Simulation summary

| Formula | Symmetry | Case | Theory | Remark | Maximum zone-center phonon frequency (no LO-TO splitting) [cm⁻¹] |
|---|---|---|---|---|---|
| Ga4P3F3 | Cm | - | SevenNet-0 (machine-learned potential) | without LO-TO splitting | 433 |
| V5Ru3 | P4/mmm | - | GGA-PBEsol | without LO-TO splitting | 324 |
| Pb$_{2}$Li$_{2}$KCl$_{8}$ | P$\bar{1}$ | - | PET-MAD-S 1.6 (machine-learned potential) | without LO-TO splitting | 455 |
| Rb2TeCl4I2 | I4/m | - | r²SCAN | without LO-TO splitting | 261 |
| NbHfPb$_{2}$O$_{6}$ | P4/mmm | - | SevenNet-0 (machine-learned potential) | without LO-TO splitting | 606 |
| In$_{2}$AgAsS$_{2}$ | I$\bar{4}$m2 | - | GGA-PBEsol | without LO-TO splitting | 290 |
| ScMg$_{2}$SbO$_{6}$ | R3 | - | BEEF-vdW | without LO-TO splitting | 677 |
| montroydite (HgO) | - | +1.5% strain applied along the [100] axis | r2SCAN+D3(BJ) | without LO-TO splitting | 583 |
| Cu$_{6}$Rh$_{2}$Mn | C2/m | - | SevenNet-0 (machine-learned potential) | without LO-TO splitting | 217 |
| CuInNiSn2 | P3m1 | - | MACE-MPA-0 (machine-learned potential) | without LO-TO splitting | 150 |
| Rh$_{2}$NbMn | P4/mmm | - | SevenNet-l3i5 (machine-learned potential) | doubtful: it relaxed to a cell whose proportions differ from the given one's by over 8%; without LO-TO splitting | 304 |
| Ga$_{6}$InSb$_{4}$As$_{3}$ | R3m | - | PET-OMat-S (machine-learned potential) | without LO-TO splitting | 241 |
| Mn$_{2}$GeSn | P4/mmm | - | LDA | not the ground state; doubtful: it relaxed to a cell whose proportions differ from the given one's by over 8%; without LO-TO splitting | 236 |
| HgCsNO$_{3}$Cl$_{2}$ | P6$_{3}$/mmc | - | GGA-PBEsol | without LO-TO splitting | 1347 |
| CdCu$_{2}$SiS$_{2}$Te$_{2}$ | C2 | - | SevenNet-0 (machine-learned potential) | without LO-TO splitting | 442 |
| Ta$_{3}$As$_{2}$ | P4/m | - | SevenNet-l3i5 (machine-learned potential) | without LO-TO splitting | 256 |
| Ba$_{2}$CN$_{2}$H$_{2}$ | P$\bar{3}$m1 | - | GGA-PBEsol | without LO-TO splitting | 2053 |
| Pb$_{3}$SeTe$_{2}$ | P$\bar{3}$m1 | - | GGA-PBEsol | without LO-TO splitting | 130 |
| Mg3HgN2O | P4/mmm | - | GGA-PBEsol | without LO-TO splitting | 627 |
| BiCaBaF | P4/nmm | - | PET-MAD-S 1.6 (machine-learned potential) | without LO-TO splitting | 225 |
| CaGeSe$_{2}$ | Fd$\bar{3}$m | - | PET-OMat-S (machine-learned potential) | without LO-TO splitting | 223 |
| Ga$_{3}$Co$_{6}$Fe | P2$_{1}$/m | - | MACE-MPA-0 (machine-learned potential) | without LO-TO splitting | 261 |
| Mg$_{2}$Hg$_{5}$Se$_{7}$ | R$\bar{3}$m | - | SevenNet-l3i5 (machine-learned potential) | without LO-TO splitting | 251 |
| Hg$_{2}$Cd$_{2}$STe$_{3}$ | R3m | - | SevenNet-l3i5 (machine-learned potential) | without LO-TO splitting | 235 |
| PdTe | Fm$\bar{3}$m | (001) plane strained biaxially by +1.5% | GGA-PBEsol | without LO-TO splitting | 155 |
| ZnSnP14 | Pnma | +3% uniaxial strain along [010], other dimensions held | GGA-PBEsol | without LO-TO splitting | 454 |
| Al$_{5}$BN$_{5}$P | Cm | - | PET-MAD-S 1.6 (machine-learned potential) | without LO-TO splitting | 917 |
| NaBaCdSb | F-43m | - | PET-OMat-S+D3(BJ) (machine-learned potential) | without LO-TO splitting | 125 |
| HfMn2P2 | I4/mmm | - | HSEsol | without LO-TO splitting | 490 |
| Zn$_{4}$SSe$_{2}$Te | I$\bar{4}$2m | - | PET-MAD-S 1.6 (machine-learned potential) | without LO-TO splitting | 288 |
| Ti$_{3}$Te$_{2}$Se | R32 | - | r²SCAN | without LO-TO splitting | 285 |
| In$_{2}$MgS$_{4}$ | R$\bar{3}$m | - | rev-vdW-DF2 | without LO-TO splitting | 390 |